At the PBEsol on HSE06 geometries level, the B-P pair ($\mathrm{B_{Si}}$–$\mathrm{P_{Si}}$) in β-Si$_{3}$N$_{4}$ (P6$_{3}$/m) (charge +1, spin 1/2, about C1 symmetry, nucleus: Si with 4 N at 1.71 to 1.82 Å, 1.82 Å from the atom with the most spin) shows a site spin magnetisation (Voronoi-cell integration) of 0.002 electrons.